Calculated properties

Within DFT-r2SCAN, fluoborite (Mg3(BO3)F3) (at a temperature of 300 K) is found to have a frequency ω at which the normalized cumulative κ_L of 100 nm grains reaches 50% of 152 1/cm and a frequency ω at which the normalized cumulative κ_L of 100 nm grains reaches 90% of 326 1/cm.